[DD-PBE0 on HSE06 geometries] hafnium dioxide (HfO2) (Pca2_1, No. 29), (Ta_{Hf}–Mg_{Hf}) defect complex, charge -2, spin 1/2, about C1 symmetry, nucleus: Hf with 7 O at 1.98 to 2.27 Å, 3.88 Å from the atom with the most spin (remark: the electron may be partly the host's own): spin-up minus spin-down electron count in the atom's Voronoi cell = 0.005 electrons